DFT results

ScRu2RhGa4 [R-3m, rhombohedral]
functional: r2SCAN meta-GGA
lattice constant a: 4.297 Å
lattice constant c: 21.73 Å

pavonite (AgBi3S5), point defect Sb_Bi (site 1 of 3), 1 in 18
functional: r2SCAN meta-GGA
lattice constant a: 13.56 Å
lattice constant b: 4.036 Å
lattice constant c: 16.55 Å
mean distance from the doped site to its 6 nearest neighbours: 2.822 Å
change in volume per atom: -0.259 %

BaLaSi2 [P21/m, monoclinic], point defect Hf_Ba, 1 in 8
functional: r2SCAN meta-GGA
lattice constant a: 4.588 Å
lattice constant b: 6.750 Å
lattice constant c: 7.747 Å
mean distance from the doped site to its 6 nearest neighbours: 3.004 Å
change in volume per atom: -2.061 %

ScHfTaO6 [P42nm]
functional: HSE06 hybrid DFT
lattice constant a: 4.786 Å
lattice constant c: 9.478 Å
density: 7.655 g/cm³
mean distance to the nearest neighbour: 2.010 Å
shortest distance between two atoms: 1.982 Å